DFT results

Crystal; Space group; System; Method; Median mean free path Λ of thermal energy carriers [nm]; Median group speed of heat-conducting phonon modes [km s⁻¹]; Median τ of heat-carrying phonons [ps]
vacancy-ordered double perovskite cesium hexabromoplatinate(IV); -; temp. 300 K; r2SCAN+rVV10; 12; 1.3; 8.7
chalcopyrite AsGa2P; -; temp. 600 K; r2SCAN; 200; 2.9; 54
B2Se6Sr3; No. 15; temp. 300 K; r2SCAN+rVV10; 17; 2.0; 7.4
CdSiAsP; I212121; at 300 K; r2SCAN; 310; 2.5; 93
vanadia (V2O5); No. 12; temp. 600 K; r2SCAN+rVV10; 7.5; 3.5; 2.3
NiS14Si2Y6; No. 143; temp. 300 K; r2SCAN; 41; 3.1; 10
cristobalite-type boron arsenate; -; temp. 300 K; r2SCAN; 72; 4.0; 18
CrO6PdSn; No. 102; temp. 300 K; r2SCAN; 59; 3.7; 14
B1 magnesium selenide; -; temp. 300 K; r2SCAN; 85; 3.2; 25
AgAl2AuO4; No. 187; temp. 600 K; r2SCAN; 15; 4.2; 4.3
Al2CaN6Si2Sr; No. 1; temp. 600 K; r2SCAN; 53; 4.6; 8.4
magnesium germanium diphosphide (MgGeP2); No. 115; temp. 300 K; r2SCAN; 100; 3.2; 29
yttrium(III) fluoride (YF3); No. 176; temp. 600 K; r2SCAN; 9.3; 3.0; 2.9
Ta2Co2GaSb; I-42d; at 600 K; r2SCAN; 40; 2.8; 12
CuZnW2O8; P1; at 300 K; r2SCAN; 24; 2.5; 8.5
O4SnZr; No. 65; temp. 600 K; r2SCAN; 25; 4.0; 6.0